[DFT-r2SCAN] bixbyite In2O3 (space group Ia-3), B on In's site, C2-symmetric In site, charge +2, B relaxed off the site: B–O distance (4th nearest O among the neighbors of B and of its original site) = 1.55 Å, B–O bond-stretching force constant (4th closest O atom among the neighbours of B and of its original site) = 3.5 eV/Å², B–O distance (5th nearest O among the neighbors of B and of its original site) = 2.51 Å, B–O bond-stretching force constant (5th closest O atom among the neighbours of B and of its original site) = 1.2 eV/Å², B–O distance (6th nearest O among the neighbors of B and of its original site) = 3.23 Å, B–O bond-stretching force constant (6th closest O atom among the neighbours of B and of its original site) = -0.6 eV/Å²